crystal; space group; theory; result
Mn3Pd4Al; I4/mmm; DFT-r2SCAN; "colour CIELAB (L*) 79; colour CIELAB (a*) -1; colour CIELAB (b*) 0.00; colour CIELAB (C*) 1"
VBr₂·2H₂O; C2/m; r²SCAN+U+rVV10; distance to the next valence band of its spin 0.19 eV
AgPSe3F6; C2/m; r²SCAN+rVV10; "electrons per atom (filled shells, Ag 4d) 9.9; band centre from the valence band top (filled shells, Ag 4d) -2.61 eV; electrons per atom (filled shells, P 3p) 0.8; band centre from the valence band top (filled shells, P 3p) -8.36 eV; electrons per atom (filled shells, Se 4p) 3.7; band centre from the valence band top (filled shells, Se 4p) -3.16 eV"
SrZn₃(CO₃)₄; R32; DFT-r2SCAN; "quadrupole coupling size (Zn) 2.90 MHz; highest NQR line (Zn) 0.829 MHz"
CuPu₃S₆; Cmc2₁; DFT-HSE06; calculated least direct gap 0.63 eV
VCrMn; I4mm; DFT-r2SCAN; "electrons per atom (filled shells, V 3d) 3.9; band centre from the Fermi level (filled shells, V 3d) -1.68 eV; electrons per atom (filled shells, Cr 3d) 5.1; band centre from the Fermi level (filled shells, Cr 3d) -2.11 eV; electrons per atom (filled shells, Mn 3d) 5.7; band centre from the Fermi level (filled shells, Mn 3d) -2.72 eV"
HfZrCTe; P6̄m2; DFT-r2SCAN; "colour CIELAB (L*) 71; colour CIELAB (a*) 5; colour CIELAB (b*) 10; colour CIELAB (C*) 11"
C₁₁H₁₁CuN₃O₈; P1̄; DFT-HSE06; calculated least direct gap 3.10 eV